First-principles data

BaCo2Si2 (I4/mmm, No. 139) / DFT (LDA) (remark: doubtful: it includes the strain energy of another functional's geometry) / ΔHf: -0.6 eV per atom
GeSi2 (I41/amd, No. 141), ε_biax = +0.8% in the (001) plane / DFT (LDA) / strain energy Es: 1.280 meV per atom / average in-plane stress (σxx + σyy)/2 (tensile > 0): 1.264 GPa
TiSn3S6Se2 (C2/m, No. 12) / PET-OMat-S (machine-learned potential) / volume per atom: 24 A^3/atom
ZrSn3S4Se4 (P3m1, No. 156) / r2SCAN+D3(BJ) / volume per atom: 25 A^3/atom
Ag3NbS2TeSe (Cm, No. 8), (001) biaxial strain, ε∥ = +2%, ε⊥ = 0 / r2SCAN+D3(BJ)-ATM / mean clamped-ion dielectric constant: 5.202 / orientationally averaged refractive index in the long-wavelength limit: 2.281
PdPtIn2 (Fm-3m, No. 225) / DFT-PBEsol / C44: 53.41 GPa / VRH Poisson's ratio: 0.409
Cd2Zn3STe4 (R3m, No. 160) / HISS / computed minimum direct band gap: 1.405 eV / hole conductivity effective mass (directional harmonic mean): 0.294 m0
V2Al (Cmcm, No. 63), P = 9 GPa / HISS / density of states N(E) averaged over approximately EF ± 0.2 eV: 0.495 states/eV per atom
La3YSc4Sb4 (I4mm, No. 107), shear strain of +1.8% between the [001] and [100] directions / DFT-PBEsol (remark: without LO-TO splitting) / highest optical phonon frequency at Γ: 239 cm^-1
Cs2ZnSiTe4 (I-42m, No. 121) / DFT-HSE06 / lowest optical-branch frequency at the BZ center (negative for an imaginary mode): 31.60 cm^-1
TiMoSi2C4 (P3m1, No. 156), P = 12 GPa / vdW-DF2 / density of states N(E) averaged over approximately EF ± 0.2 eV: 0.243 states/eV per atom
Ba2Lu2O5 (P4/mmm, No. 123) / DSH+SOC / computed Eg: 4.7 eV